Computed values

formula  symmetry  theory  remark  result
MnWO4  P2/c  Boltzmann equation in r2SCAN+U  without scattering by spins  lattice thermal conductivity anisotropy κ_max/κ_min at room temperature (r2SCAN+U, BTE) 2.13; r2SCAN+U BTE phonon thermal conductivity κ_ph in the direction of poorest heat conduction at room temperature 3.61 W m⁻¹ K⁻¹; average lattice thermal conductivity at room temperature (r2SCAN+U) 5.40 W m⁻¹ K⁻¹
SrCuF4  I4/mcm  Boltzmann equation in r2SCAN+U  without scattering by spins  lattice thermal conductivity anisotropy κ_max/κ_min at room temperature (r2SCAN+U, BTE) 1.02; r2SCAN+U BTE phonon thermal conductivity κ_ph in the direction of poorest heat conduction at room temperature 3.28 W m⁻¹ K⁻¹; average lattice thermal conductivity at room temperature (r2SCAN+U) 3.30 W m⁻¹ K⁻¹
SrZnV(PO4)2  P-1  Boltzmann equation in r2SCAN+U  without scattering by spins  lattice thermal conductivity anisotropy κ_max/κ_min at room temperature (r2SCAN+U, BTE) 1.52; r2SCAN+U BTE phonon thermal conductivity κ_ph in the direction of poorest heat conduction at room temperature 2.55 W m⁻¹ K⁻¹; average lattice thermal conductivity at room temperature (r2SCAN+U) 3.19 W m⁻¹ K⁻¹
Cd3CoFe8O16  P-4m2  Boltzmann equation in r2SCAN+U  without scattering by spins  lattice thermal conductivity anisotropy κ_max/κ_min at room temperature (r2SCAN+U, BTE) 1.01; r2SCAN+U BTE phonon thermal conductivity κ_ph in the direction of poorest heat conduction at room temperature 8.13 W m⁻¹ K⁻¹; average lattice thermal conductivity at room temperature (r2SCAN+U) 8.20 W m⁻¹ K⁻¹
CuCrO4  Cmcm  Boltzmann equation in r2SCAN+U  without scattering by spins  lattice thermal conductivity anisotropy κ_max/κ_min at room temperature (r2SCAN+U, BTE) 2.87; r2SCAN+U BTE phonon thermal conductivity κ_ph in the direction of poorest heat conduction at room temperature 2.25 W m⁻¹ K⁻¹; average lattice thermal conductivity at room temperature (r2SCAN+U) 4.63 W m⁻¹ K⁻¹
CdMn2O4  I41/amd  Boltzmann equation in r2SCAN+U  without scattering by spins  lattice thermal conductivity anisotropy κ_max/κ_min at room temperature (r2SCAN+U, BTE) 1.95; r2SCAN+U BTE phonon thermal conductivity κ_ph in the direction of poorest heat conduction at room temperature 5.39 W m⁻¹ K⁻¹; average lattice thermal conductivity at room temperature (r2SCAN+U) 8.82 W m⁻¹ K⁻¹
Fe2P2O7  P21/c  Boltzmann equation in r2SCAN+U  without scattering by spins  lattice thermal conductivity anisotropy κ_max/κ_min at room temperature (r2SCAN+U, BTE) 1.33; r2SCAN+U BTE phonon thermal conductivity κ_ph in the direction of poorest heat conduction at room temperature 2.62 W m⁻¹ K⁻¹; average lattice thermal conductivity at room temperature (r2SCAN+U) 2.94 W m⁻¹ K⁻¹
Li2NiMnTi2O8  C2/m  Boltzmann equation in r2SCAN+U  without scattering by spins  lattice thermal conductivity anisotropy κ_max/κ_min at room temperature (r2SCAN+U, BTE) 1.80; r2SCAN+U BTE phonon thermal conductivity κ_ph in the direction of poorest heat conduction at room temperature 5.82 W m⁻¹ K⁻¹; r2SCAN+U BTE lattice thermal conductivity κ_lat at room temperature, averaged over x, y and z 7.81 W m⁻¹ K⁻¹; κ_l,avg at room temperature and grain size d = 50 nm from r²SCAN+U 4.9 W m⁻¹ K⁻¹